formula  space group  theory  result
Ca4Al  Ibam  r2SCAN  Ca 3d partial density of states at the Fermi level per eV per Ca atom 0.77; Al 3p partial density of states at the Fermi level per eV per Al atom 0.93
Sr2Pd2Pt2P3  I-4m2  r2SCAN  mean atoms-in-molecules (AIM) basin volume for Sr 16.6 Å3; mean atoms-in-molecules (AIM) basin volume for Pd 18.2 Å3; mean atoms-in-molecules (AIM) basin volume for Pt 24.8 Å3; mean atoms-in-molecules (AIM) basin volume for P 17.0 Å3
Ba2MgGa4Ge3  P-4m2  r2SCAN  plasma frequency 4.20 eV; root-mean-square Fermi velocity 6.91 ×10⁵ m/s; ρ·λ 20.9 ×10⁻¹⁶ Ω m²; ħω_p,min 1.38 eV; maximum Drude plasma frequency 5.05 eV; figure of merit ρλ along the optimal transport axis 14.7 ×10⁻¹⁶ Ω m²
SrCu4F12  Im-3  r2SCAN  interband ε2 at 3 eV 2.3; interband ε2 at 5 eV 0.20
PbCuScS3  Cmcm  r2SCAN shifted to the HSE06 gap+SOC  refractive index n along [100] at λ = 589 nm 3.63; refractive index along the b axis at 589 nm 3.53; n (E ∥ c, λ = 589 nm) 3.58
CuSeO4  C2221  r2SCAN  E_above_hull 54 meV/atom; E_coh 3.60 eV/atom; crystal density 4.09 g/cm³
Ti2Rh5Ga  Pbam  r2SCAN  interband ε2 at 0.5 eV 65; interband ε2 at 0.75 eV 42; interband ε2 at 1 eV 33; interband ε2 at 1.25 eV 27; interband ε2 at 1.5 eV 28; interband ε2 at 2 eV 37
Y3TaO7  Cmcm  HSE06  calculated minimum vertical gap between the valence and conduction bands 5.27 eV; bandgap calculated with spin–orbit coupling (SOC) 5.07 eV; calculated lowest direct bandgap including spin-orbit interaction 5.20 eV
Y2Zn17  P63/mmc  r2SCAN  elastic stiffness C11 181 GPa; elastic stiffness C12 57.3 GPa; elastic stiffness C13 47.0 GPa; elastic stiffness C33 193 GPa; elastic stiffness C44 57.7 GPa
CuScSnSeS2  Cmcm  r2SCAN  number of 4p electrons per selenium atom in filled states 4.8; mean energy of the filled selenium 4p states measured from the valence band edge -3.25 eV; number of 3p electrons per sulfur atom in filled states 4.8; mean energy of the filled sulfur 3p states measured from the valence band edge -3.30 eV
SrMgRu2O8  P-3m1  r2SCAN  magnitude of the Mg quadrupole coupling constant 2.21 MHz; frequency of the uppermost Mg NQR line 0.662 MHz; Vzz at the Ru nucleus 4.18 ×10²¹ V/m²; quadrupole asymmetry parameter for ruthenium 0.02; magnitude of the Ru quadrupole coupling constant 46.5 MHz; frequency of the uppermost Ru NQR line 13.9 MHz
Ca2Ga3  Fdd2  r2SCAN  Ca 3d partial density of states at the Fermi level per eV per Ca atom 0.32; Ga 4s partial density of states at the Fermi level per eV per Ga atom 0.031; Ga 4p partial density of states at the Fermi level per eV per Ga atom 0.33
LaCo2Ga9  P6/mmm  r2SCAN  mean Bader effective charge QB of La 1.45 e; mean Bader effective charge QB of Co -0.66 e; mean Bader effective charge QB of Ga -0.01 e
Ba2Ge5Si3O18  P-6  r2SCAN  B/G ratio 2.06; longitudinal sound velocity 6.83 km/s; shear sound velocity 3.71 km/s; average acoustic velocity 4.14 km/s; θD 517 K; theoretical minimum κL 1.4 W m-1 K-1
Li6RuN4  P42/nmc  r2SCAN  calculated band-gap energy 0.49 eV
BaCuIn2Ge  I4mm  r2SCAN  atomic volume 24.4 Å^3/atom